transition-state theory on HSE06-D3(BJ)//r²SCAN+rVV10 predicts that the reaction O-H* + Si(NCO)4 → O-Si(NCO)3* + HNCO on methyl-terminated amorphous SiO₂ with residual OH (2.8 Si-CH₃ and 1.4 OH per nm²), a model of SiOCH (1.45 nm² surface unit cell, gas-phase pressure of 10 Pa) (remark: not checked against measurements; one patch of a glass that a learned potential made; the slab may have a lower form) has a −kB d ln k_des/d(1/T) of the gaseous product at 250 °C of 0.37 eV and a 250 °C desorption rate constant of the gaseous product, as log10(k/s⁻¹) of 11.8. transition-state theory on rev-vdW-DF2//r²SCAN+rVV10 gives the reaction Ru(dmpd)* + H2 → RuH* + Hdmpd on amorphous Si3N4 with 4.3 NH2 and 4.3 NH per nm², carrying the product of N-H* + Ru(dmpd)2 → N-Ru(dmpd)* + Hdmpd (1.16 nm² surface unit cell, gas-phase pressure of 10 Pa) (remark: not checked against measurements; its edge-sharing tetrahedra may be unusually reactive; one patch of a glass that a learned potential made; the precursor's own reaction is doubtful; the slab has a lower form) a −kB d ln k_des/d(1/T) of the gaseous product at 250 °C of 2.36 eV and a 250 °C desorption rate constant of the gaseous product, as log10(k/s⁻¹) of -2.7.